compound, system, method, remark, result
"GaN (wurtzite), Mg content 16.7% and Sn content 16.7% of cation sites", "unstressed single-domain crystal, disorder represented by a single Ga32Mg8Sn8N48 quasirandom cell", GGA-PBEsol, not checked against measurements, C11 285 GPa; C12 115 GPa; C13 89 GPa; C33 297 GPa; C44 75 GPa
polar orthorhombic (Pca21) Hf0.5Zr0.5O2 with La on 6.25% of the cation sites and Cl on 3.12% of the anion sites, "stress-free, one quasi-random Hf15Zr15La2O62Cl2 cell, single domain, axis 1 the long one and 3 along the polarization as counted from fluorite", GGA-PBEsol, not checked against measurements, C11 339 GPa; C22 337 GPa; C33 331 GPa; C23 116 GPa; C13 100 GPa; C12 139 GPa
polar orthorhombic (Pca21) HfO2 with Y on 3.12% of the cation sites and P on 3.12% of the cation sites, "stress-free, one quasi-random Hf30YPO64 cell, single domain, axis 1 the long one and 3 along the polarization as counted from fluorite", r2SCAN+rVV10, not checked against measurements, C11 362 GPa; C22 381 GPa; C33 376 GPa; C23 136 GPa; C13 116 GPa; C12 141 GPa
polar Pca2₁ phase of HfO2 with 3.12 cat.% Sr and 6.25 cat.% Ta, "zero external stress, one Hf29Ta2SrO64 SQS supercell, one domain, index 1 for the long axis and 3 for the polar axis, pointing along P relative to fluorite", GGA-PBEsol, not checked against measurements, C11 373 GPa; C22 386 GPa; C33 372 GPa; C23 129 GPa; C13 114 GPa; C12 148 GPa
"ZrO2:Eu (Pca2₁, 12.5% cation-site substitution, 3.12% of O sites vacant for charge balance)", "zero external stress, one Zr28Eu4O62 SQS supercell, one domain, index 1 for the long axis and 3 for the polar axis, pointing along P relative to fluorite", HSE, not checked against measurements; a more distorted form of the stress-free polar phase is lower, C11 315 GPa; C22 364 GPa; C33 379 GPa; C23 133 GPa; C13 106 GPa; C12 128 GPa
polar orthorhombic (Pca21) Hf0.5Zr0.5O2 with Ti on 12.5% of the cation sites, "(001) film at -2% biaxial strain, one quasi-random Hf14Zr14Ti4O64 cell, single domain, axis 1 the long one and 3 along the polarization as counted from fluorite", DFT-LDA, not checked against measurements, C11 471 GPa; C22 408 GPa; C33 418 GPa; C23 156 GPa; C13 150 GPa; C12 211 GPa
wurtzite ZnO with Cd on 8.33% of the cation sites, "(0001) film at -1% biaxial strain, one quasi-random Zn44Cd4O48 cell, single domain", DFT-LDA, not checked against measurements, C11 212 GPa; C12 139 GPa; C13 128 GPa; C33 246 GPa; C44 33 GPa
polar o-Hf0.75Zr0.25O2 with 6.25% of the cations replaced by Si, "zero external stress, one Hf23Zr7Si2O64 SQS supercell, one domain, index 1 for the long axis and 3 for the polar axis, pointing along P relative to fluorite", GGA-PBEsol, not checked against measurements, C11 292 GPa; C22 370 GPa; C33 364 GPa; C23 132 GPa; C13 85 GPa; C12 122 GPa
polar orthorhombic (Pca21) HfO2 with Sc on 6.25% of the cation sites and H on 3.12% of the anion sites, "stress-free, one quasi-random Hf30Sc2O62H2 cell, single domain, axis 1 the long one and 3 along the polarization as counted from fluorite", HSE, not checked against measurements, C11 373 GPa; C22 409 GPa; C33 408 GPa; C23 130 GPa; C13 105 GPa; C12 140 GPa
wurtzite-type ZnS with cadmium substituted on 16.7% of the cation sites, "unstressed single-domain crystal, disorder represented by a single Zn40Cd8S48 quasirandom cell", r2SCAN+rVV10, not checked against measurements, C11 119 GPa; C12 61 GPa; C13 49 GPa; C33 141 GPa; C44 26 GPa
"GaN (wurtzite), Be content 8.33% and Hf content 8.33% of cation sites", "unstressed single-domain crystal, disorder represented by a single Ga40Be4Hf4N48 quasirandom cell", DFT-LDA, not checked against measurements, C11 338 GPa; C12 136 GPa; C13 112 GPa; C33 354 GPa; C44 87 GPa
"ZrO2:Eu (Pca2₁, 6.25% cation-site substitution, 1.56% of O sites vacant for charge balance)", "zero external stress, one Zr30Eu2O63 SQS supercell, one domain, index 1 for the long axis and 3 for the polar axis, pointing along P relative to fluorite", r2SCAN+rVV10, not checked against measurements, C11 350 GPa; C22 378 GPa; C33 382 GPa; C23 133 GPa; C13 117 GPa; C12 147 GPa
wurtzite AlN with Ca on 25% of the cation sites and Sn on 25% of the cation sites, "stress-free, one quasi-random Al24Ca12Sn12N48 cell, single domain", r²SCAN, not checked against measurements, C11 234 GPa; C12 109 GPa; C13 97 GPa; C33 217 GPa; C44 68 GPa
"HfO2:Y (Pca2₁, Y on 12.5% of cation sites, 3.12% of O sites vacant for charge balance), dopants filling adjacent (010) cation planes in turn", "at zero stress, Hf28Y4O62 supercell without domain walls, tensor axes: 1 long axis, 3 along P (P = 0 in fluorite)", GGA-PBEsol, not checked against measurements, C11 349 GPa; C22 372 GPa; C33 372 GPa; C23 124 GPa; C13 110 GPa; C12 137 GPa